Simulation summary

At the HSE06 hybrid DFT level, W2Nb2Ge3Si5 [P4mm] shows a DOS near EF (about ±0.4 eV) of 0.207 states/eV per atom.
According to WC, iron mononitride (FeN) [I4/mmm] has a DOS near EF (about ±0.4 eV) of 1.154 states/eV per atom and a largest local spin magnetic moment μ_spin of 1.936 Bohr magnetons.
At the HSE06 hybrid DFT level, Ba2SrCu3O6 [C2/m] (biaxially strained by +0.8% in the (100) plane) shows a DOS near EF (about ±0.4 eV) of 0.150 states/eV per atom, a strain-induced change in total energy of 1.294 meV atom⁻¹ and a mean in-plane stress σ∥ (positive = tensile) of 1.779 GPa.
At the HSE03+SOC level, TaNb3Se2 [P4mm] shows a DOS near EF (about ±0.4 eV) of 0.479 states/eV per atom.
According to PBEsol+SOC, W3MoSi2C6 [P3m1] has a DOS near EF (about ±0.4 eV) of 0.486 states/eV per atom.
According to OFR2, Pt8B3C [P4/mmm] has a DOS near EF (about ±0.4 eV) of 0.330 states/eV per atom.
According to r2SCAN meta-GGA, B5N3P2 [Cm] has a DOS near EF (about ±0.4 eV) of 0.128 states/eV per atom.
According to HSE06 hybrid DFT, Ca2ReNi2 [C2/m] has a DOS near EF (about ±0.4 eV) of 0.588 states/eV per atom.
At the r2SCAN meta-GGA level, SrIrGe3 [Fmm2] shows a DOS near EF (about ±0.4 eV) of 0.356 states/eV per atom and a max. Γ phonon freq. (computed cell) of 248.7 cm⁻¹.
At the DFT-LDA level, Cd5Sn3Se8 [R-3m] (biaxially strained by +3% in the (0001) plane) shows a DOS near EF (about ±0.4 eV) of 0.163 states/eV per atom, a strain-induced change in total energy of 11.83 meV atom⁻¹ and a mean in-plane stress σ∥ (positive = tensile) of 2.652 GPa.
At the GGA-PBEsol level, CaNiC [P42/mmc] shows a DOS near EF (about ±0.4 eV) of 0.446 states/eV per atom.
According to r2SCAN meta-GGA, Mg4PtAu3Ga2 [C2] has a DOS near EF (about ±0.4 eV) of 0.310 states/eV per atom, a max. Γ phonon freq. (computed cell) of 281.1 cm⁻¹ and a formation energy referenced to the Immm phases of Mg2Pt2Ga and Mg2Au2Ga of -0.311 meV atom⁻¹.
At the HSE06+D3(BJ) level, Ti2Mo2S5Te3 [P3m1] (+2.25% uniaxial strain parallel to [1-100]) shows a DOS near EF (about ±0.4 eV) of 0.224 states/eV per atom, a strain-induced change in total energy of 3.797 meV atom⁻¹ and a σ (uniaxial, tension positive) of 3.028 GPa.
At the HSE12s level, ScZrRuCu [Imm2] shows a DOS near EF (about ±0.4 eV) of 0.493 states/eV per atom.
At the DFT-LDA level, MoSn3S7Se [P3m1] shows a DOS near EF (about ±0.4 eV) of 0.265 states/eV per atom.
At the HISS level, Hf3ZrTi2Au3Cu3 [Cmm2] shows a DOS near EF (about ±0.4 eV) of 0.401 states/eV per atom.
At the SG4 level, LuScIn4S8 [C2/m] (-1% biaxial strain in the (010) plane) shows a DOS near EF (about ±0.4 eV) of 0.385 states/eV per atom.
According to HSE06 hybrid DFT, Ti3MoCo2 [P4/mmm] has a DOS near EF (about ±0.4 eV) of 0.569 states/eV per atom.
According to r2SCAN meta-GGA, Y2GaSi [Pm] has a DOS near EF (about ±0.4 eV) of 0.590 states/eV per atom, a max. Γ phonon freq. (computed cell) of 299.7 cm⁻¹ and a formation energy referenced to the Cmcm phases of YGa and YSi of -23.41 meV atom⁻¹.
According to r²SCAN+SOC, BaAu2ZnIn [F222] has a DOS near EF (about ±0.4 eV) of 0.497 states/eV per atom.
At the optB86b-vdW level, BaCaIn2AsP [C2/m] (on the lattice of BaCaAg2AsP) shows a DOS near EF (about ±0.4 eV) of 0.304 states/eV per atom.
According to MS2, Hf3TiSe5Te3 [P3m1] has a DOS near EF (about ±0.4 eV) of 0.281 states/eV per atom.
At the rev-vdW-DF2 level, Hf2Se2TeS [Pm] shows a DOS near EF (about ±0.4 eV) of 0.116 states/eV per atom.
At the r2SCAN meta-GGA level, Hf5TiSn2 [I4/mmm] shows a DOS near EF (about ±0.4 eV) of 1.003 states/eV per atom and a max. Γ phonon freq. (computed cell) of 180.5 cm⁻¹.